First-principles data

* trigonal SrPtSeO$_6$ [P312, no. 149]: r2SCAN+D3(BJ)-ATM frequency of the lowest Γ-point optical mode (negative values denote imaginary frequencies) 127.8 cm-1, mean high-frequency relative permittivity 4.305, polarization-averaged long-wavelength refractive index 2.075, birefringence (n$_e$ − n$_o$) -0.452